Simulation summary

Task: estimate the HSE06 result for a Cl-on-O substitution adjacent to an O self-interstitial in monoclinic ZrO₂ in P2₁/c (charge -2, spin 1/2, on the O site with 3 Zr at a mean 2.09 Å, about C1 symmetry, nucleus: Zr with 7 O at 2.05 to 2.28 Å, 5.63 Å from the atom with the most spin) (remark: hardly checked against measurements for such a metal; the orbital term is left out, and may be large; the isotropic part lacks core polarization).
Answer: Zr-91 spin-dipolar hyperfine constant A_dip (A∥ = A_iso + 2A_dip) 0.24 MHz